First-principles data

According to r²SCAN+rVV10, monoclinic Bi₄TeS₅ (space group P2₁/m) has a mean atomic volume of 26.8 Å³/atom. According to DFT-r2SCAN, trigonal Tb₂Cd₇(0001) surface (space group P3̄m1) has an adsorption energy of intact H₂O (r²SCAN) of -0.28 eV. At the HSE06 with spin-orbit coupling where it matters, at 300 K level, 8H-SiC shows a HSE06 density-of-states hole mass mdh of 2.06 m₀. According to r²SCAN+rVV10, orthorhombic La₄CoCu₃ (space group Pmm2) has a mean atomic volume of 23.8 Å³/atom.